Computed values

compound & space group & system & method & result \\
\hline
CrVSbTe$_3$ & Pnma & - & r2SCAN+rVV10 & volumetric mass density 6.50 g cm⁻³; E$_{coh}$ per atom 3.51 eV/atom; total density of states (TDOS) at E$_F$ 0.205 per eV per atom \\
In$_2$RuO$_6$ & P321 & - & DFT (r2SCAN) & volumetric mass density 6.51 g cm⁻³; decomposition energy (negative if stable) 52 meV atom⁻¹; E$_{coh}$ per atom 4.51 eV/atom; total density of states (TDOS) at E$_F$ 0.28 per eV per atom \\
MnFe6Ga & P-6m2 & (0001) surface & DFT (r2SCAN) & surface formation energy 1.97 J m⁻² \\
Y2AgNiO5 & P3 & - & r2SCAN+U & formation enthalpy -2.46 eV/atom \\
Gd2Zn2O5 & P2/m & - & DFT (r2SCAN) & volumetric mass density 7.14 g cm⁻³; decomposition energy (negative if stable) 105 meV atom⁻¹; E$_{coh}$ per atom 5.49 eV/atom \\
MnFeSc$_2$O$_6$ & P31m & - & DFT (r2SCAN) & maximum on-site magnetic moment 3.69 Bohr magnetons; μ_0M_s 0.00 T; energetic preference for ferromagnetism over the lowest-lying alternative ordering -147 meV per magnetic atom \\
Be$_4$Ge$_5$As$_6$Te & F$\bar{4}$3m & - & HSEsol & volume 20.0 Å³/atom \\
Cu$_4$MoO$_5$ & P4$_2$nm & - & DFT (r2SCAN) & volumetric mass density 5.48 g cm⁻³; decomposition energy (negative if stable) 42 meV atom⁻¹; E$_{coh}$ per atom 4.64 eV/atom \\
YCuAlP & R3m & - & r2SCAN+rVV10 & net spin moment 0.00 μB/atom \\
AgAl$_3$As$_2$Se$_2$ & P$\bar{4}$m2 & - & DFT (r2SCAN) & compression modulus 66 GPa \\
LaGaO$_2$ & Pnma & - & DFT (r2SCAN) & theoretical bandgap 0.19 eV \\
SnVF$_4$ & Pc & - & r2SCAN+U+rVV10 & formation enthalpy -2.70 eV/atom \\
SrFeO(BO$_3$) & Pnma & - & r2SCAN+U+rVV10 & maximum on-site magnetic moment 3.86 Bohr magnetons; μ_0M_s 0.00 T; energetic preference for ferromagnetism over the lowest-lying alternative ordering -68.7 meV per magnetic atom \\
NiCu$_6$Sn & Pmmn & - & DFT (r2SCAN) & volume 12.8 Å³/atom \\
CdGeN2 & P41212 & - & r2SCAN+rVV10 & modulus of elasticity in shear 64 GPa; Young's modulus 170 GPa \\
CuBe$_2$O$_3$ & P4$_2$/mmc & - & r2SCAN+U & volumetric mass density 4.45 g cm⁻³; decomposition energy (negative if stable) 29 meV atom⁻¹ \\